DFT results

Ta3O7F in Cmmm, (010) surface, 16.0 Å film by PBEsol => calculated minimum direct band gap 2.595 eV
niobium tungsten molybdenum selenide (NbWMo$_2$Se$_8$) in Imm2, neutral antisite tungsten on the selenium sublattice (WSe) (site 2 of 4), 24-atom cell, from the pure elements by optB88-vdW (remark: doubtful: it includes the strain energy of another functional's geometry) => defect formation energy 4.9 eV
(010)-oriented intermetallic Mg$_2$Au$_3$Cu surface in Cmmm, 13.4 Å film by r²SCAN => mean nearest-neighbour distance 2.714 Å, z$_{max}$ − z$_{min}$ of the slab's atomic positions 11.49 Å, shortest nearest-neighbor distance 2.658 Å
(010)-oriented Si$_2$GeN$_4$ surface in P2$_1$/m, 5.9 Å film by r²SCAN => ionization energy 6.4 eV
NiAs-type titanium(II) sulfide, substitutional boron impurity at the sulfur site (BS), 1 in 18 by PBEsol => electronic DOS in a window of about ±0.4 eV centered on the Fermi energy 0.592 states/eV per atom
intermetallic AuCu$_6$Sn$_5$ in P$\bar{6}$m2, neutral vacant tin site (VSn) (site 3 of 3), 36-atom cell by HSE06 => electronic DOS in a window of about ±0.4 eV centered on the Fermi energy 0.303 states/eV per atom
intermetallic V$_6$CrGa in Pm$\bar{3}$ by AM05 => electronic DOS in a window of about ±0.4 eV centered on the Fermi energy 1.085 states/eV per atom
niobium ruthenium germanide (NbRuGe) in P$\bar{6}$m2, (11$\bar{2}$0)-oriented surface, 4.2 Å film by HSE12 (remark: doubtful) => electronic DOS in a window of about ±0.2 eV centered on the Fermi energy 0.604 states/eV per atom
V6MoAl in Pm-3, Sn substituting for Al, 1 in 4 by r²SCAN+D3(BJ)-ATM => electronic DOS in a window of about ±0.4 eV centered on the Fermi energy 0.965 states/eV per atom
IrGe4 in P3121, Ru substituting for Ir, 1 in 6 by PBEsol => electronic DOS in a window of about ±0.4 eV centered on the Fermi energy 0.274 states/eV per atom
(110)-oriented Rb$_2$PdF$_3$Cl surface in Amm2, 3.5 Å film by HSE06 => ionization energy 6.3 eV
intermetallic CaMgAuAl in C2/m by HSE06 => electronic DOS in a window of about ±0.2 eV centered on the Fermi energy 0.348 states/eV per atom